According to DFT-HSE06, a bromine dopant on an oxygen site (next to 1 Te) in γ-TeO2 (1 out of 16) has a calculated highest occupied to lowest unoccupied eigenvalue gap of 1.587 eV, a total spin moment ms of the cell of 1 μB and a maximum atom-resolved spin moment of 0.535 μB.
At the DFT-HSE06 level, a neutral gallium antisite on the gold site in Ga2Au2Ba [I4/mmm, #139] (25 atoms per supercell) shows a density of states within about 0.4 eV of the Fermi energy of 0.406 states/eV per atom.
According to DFT-HSE06, the (110) surface of Ni4Rh [I4/mmm, #139] (7.2 Å thin film) has a calculated energy gap of 0.00 eV.
At the r²SCAN+SOC level, a neutral strontium vacancy in Ga2Mg4Sr [Cmmm, #65] (42 atoms per supercell) shows a density of states within about 0.4 eV of the Fermi energy of 0.426 states/eV per atom.
According to r²SCAN+SOC, the (010) surface of Mo5Nb [C2/m, #12] (6.7 Å thin film) (remark: doubtful: it includes the strain energy of another functional's geometry) has a surface energy γ of 3.05 J/m^2.
According to HSE06+D3(BJ), a sheet of TaMoS3Se [Pmc21] (1 layer) (remark: doubtful: it includes the strain energy of another functional's geometry) has a formation enthalpy of -0.92 eV/atom.
According to GW (G0W0 from r²SCAN), an iridium dopant on an aluminum site in wurtzite AlN (1 out of 24) has a calculated max. energy gap near EF of 2.415 eV and a calculated highest occupied to lowest unoccupied eigenvalue gap of 2.415 eV. In the lab, undoped AlN (2H, P63mc) shows a band gap of 6.2 eV (direct).
According to DFT-HSE06, the (001) surface of ScLaO3 [P2_1/m, #11] (12.8 Å thin film) has an EA of 1.38 eV.
According to DFT-HSE06, a titanium dopant on a zirconium site in Al3Au2RhZrHf2 [Amm2, #38] (1 out of 4) (remark: doubtful: it includes the strain energy of another functional's geometry) has a substitution energy E_sub of 0.71 eV.
At the DFT-PBEsol level, GaPd2Sc2 [Immm, #71] shows a density of states within about 0.2 eV of the Fermi energy of 0.670 states/eV per atom, an arithmetic mean of the Voigt and Reuss shear moduli of 29.21 GPa, a Young's modulus (Voigt–Reuss–Hill average) of 81.05 GPa, a Hill-averaged Poisson ratio of 0.387, a polycrystalline P-wave velocity of 4.766 km/s and a transverse sound velocity vt of the polycrystalline aggregate of 2.045 km/s.
According to rev-vdW-DF2, MoNbSe4 [Cm, #8] has a density of states within about 0.4 eV of the Fermi energy of 0.420 states/eV per atom.
At the HSE06+D3(BJ) level, a two-dimensional (2D) nanosheet of ThCaI6 [C2/m, #12] (2L) shows a calculated energy gap of 3.61 eV.
According to DFT-r2SCAN, an arsenic dopant on a germanium site in Fe3Ge [Pm-3m, #221] (1 out of 8) has a density of states within about 0.4 eV of the Fermi energy of 0.447 states/eV per atom, an electron spin polarization in an energy window around EF of -7.73 % and a maximum atom-resolved spin moment of 2.767 μB.
According to TASK, a neutral platinum vacancy in AgPt2Y5 [I4/mcm, #140] (32 atoms per supercell) has a density of states within about 0.4 eV of the Fermi energy of 0.893 states/eV per atom.
At the SOGGA11 level, As substituting for Se (next to 2 Ag, 3 Ca and 1 Y) in Ca2YAgSe4 [P2/m] (1 in 16) (remark: doubtful) shows a total spin moment ms of the cell of 0.479 μB and a maximum atom-resolved spin moment of 0.075 μB.
At the DD-r²SCANH level, a neutral Cl vacancy (site 1 of 3) in Be2Cl3I [Cm] (36-atom cell) shows a calculated max. energy gap near EF of 4.663 eV, a calculated highest occupied to lowest unoccupied eigenvalue gap of 4.663 eV, a total spin moment ms of the cell of 1 μB and a maximum atom-resolved spin moment of 0.168 μB.
According to DFT-HSE06, Zn2CdTe3 [C222_1, #20] has a calculated max. energy gap near EF of 1.932 eV and a calculated highest occupied to lowest unoccupied eigenvalue gap of 1.932 eV.
According to PET-OMat-S (machine-learned potential), a two-dimensional (2D) nanosheet of Nb2NiS4Se2 [C2/m, #12] (1L) (remark: doubtful: it includes the strain energy of another functional's geometry) has a formation enthalpy of -0.77 eV/atom.
At the DFT-PBEsol level, the (010) surface of InPd2 [Pnma, #62] (8.4 Å thin film) shows a surface energy γ of 1.46 J/m^2.
According to sX-LDA, the (110) surface of LiMgN [F-43m] (5.3 Å film) has an EA of 3.25 eV.
According to MS1, a cadmium dopant on a magnesium site in In7Mg [Fm-3m, #225] (1 out of 4) (remark: doubtful: it includes the strain energy of another functional's geometry) has a substitution energy E_sub of 0.49 eV.
At the optB86b-vdW level, the (101) surface of Ga4Co5Cr [P4/mmm, #123] (8.3 Å thin film) shows a density of states within about 0.2 eV of the Fermi energy of 0.842 states/eV per atom, an electron spin polarization in an energy window around EF of 18.01 % and a maximum atom-resolved spin moment of 1.377 μB.
At the r²SCAN+D3(BJ)-ATM level, the (100) surface of Rh4WMg3 [I4/mmm, #139] (10.9 Å thin film) (remark: doubtful: it includes the strain energy of another functional's geometry) shows a surface energy γ of 2.15 J/m^2.
At the DFT-HSE06 level, a (10-11)-oriented slab of ZrB2 (thickness ≈ 13 Å) shows a calculated energy gap of 0.00 eV.
According to DFT-r2SCAN, the (001) surface of GaInCa3 [Cmcm, #63] (10.5 Å thin film) has a mean nearest-neighbour distance of 3.159 angstrom, a film thickness measured between the outermost atomic centers of 8.253 angstrom and a shortest interatomic distance d_min of 3.083 angstrom.
According to DFT-PBEsol, a neutral scandium vacancy in CuScY [P31m, #157] (27-atom supercell, referenced to the pure elements) has an energy of formation of 1.72 eV.
According to DFT-PBEsol, the (110) surface of Ir4RhAl5 [P4/mmm] (4.2 Å film) has a work function Φ of 5.04 eV.
According to DFT-HSE06, a chlorine dopant on a selenium site (site 2 of 2) in Cd2SSe [P-1, #2] (1 out of 9) has a calculated max. energy gap near EF of 0.693 eV and a calculated highest occupied to lowest unoccupied eigenvalue gap of 0.000 eV.
According to OFR2, the (10-11) surface of Ni2Se3 [R-3c, #167] (10.0 Å thin film) has a density of states within about 0.2 eV of the Fermi energy of 0.595 states/eV per atom.
At the PET-MAD-S 1.6 (machine-learned potential) level, GaTi2C [R-3m, #166] shows an atomic volume of 13.6 Å³ per atom.
At the WC level, the (001) surface of MgRuO4 [P21/c] (5.0 Å film) (remark: doubtful: it includes the strain energy of another functional's geometry) shows a surface energy γ of 1.08 J/m^2.
At the DFT-r2SCAN level, Ni2Sc4ZnLi [P4/mmm, #123] shows a cell length a of 3.222 angstrom, a unit-cell parameter c of 6.698 angstrom, a ρ_calc of 4.411 g cm⁻³, a mean nearest-neighbour distance of 2.786 angstrom, a mean bond length at the Li site for 12-fold coordination of 3.020 angstrom and a mean bond length at the Zn site for 12-fold coordination of 3.020 angstrom.